Calculated properties

| crystal | case | method | remark | quadrupole coupling C_Q of ¹⁷O [MHz] | field-gradient asymmetry η |
|---|---|---|---|---|---|
| a-InGaZnO4 (cooling rate 3 K/ps) | O atom (bonded to 2 In and 1 Zn; 3.97 Å from the defect) at interstitial H (charge -1; as H on metal; nearest metals Zn at 1.6 Å, Ga at 2.0 Å, Zn at 2.2 Å, Zn at 2.8 Å and Ga at 2.9 Å) | DFT (r2SCAN) | such values missed their lab check; a learned potential made the glass; usually not the lowest form at this charge | 4.28 | 0.81 |